DFT results

| formula | system | method | remark | vertical trap level E_T − E_V(Ge) for charge -1 → -2 [eV] | Franck-Condon shift in the final state of the -1 → -2 charge transition [eV] | configuration coordinate displacement ΔQ for the -1/-2 transition [amu^½ Å] |
|---|---|---|---|---|---|---|
| V_Ge near the Al2O3/Ge(001) interface | 0.6 Å into the Ge from interface 1, the upper (001) face of Ge against Al2O3, at a site bonded to 2 Ge + 2 O | HSE06 | one site in one model; includes a wider rearrangement of the stack; the carrier is trapped on other atoms nearby; its rebonding leaves an atom further out short of a bond; not converged with the cell's size; this method missed its lab check; includes rebonding | 0.50 | 0.17 | 26.7 |